## NbIr, (001) film, about 10 Å thick, with Hf for the outermost Nb
r2SCAN meta-GGA results
electron work function: 4.1 eV

## tetragonal Ca2PdZn7 (P-4m2), neutral Zn vacancy (VZn) (site 5 of 5), 30-atom cell, chemical potentials of the pure elements
AM05 results
remark: doubtful: it includes the strain energy of another functional's geometry
E_form: 1.2 eV

## orthorhombic Mg2YAg (Cmcm), Ti dopant on an Y site (TiY), 1 in every 8 substituted
HSE06 hybrid DFT results
substitution energy: 1.5 eV

## tetragonal Cu2Al (I41/amd)
r2SCAN meta-GGA results
volume per atom: 12 Å³ per atom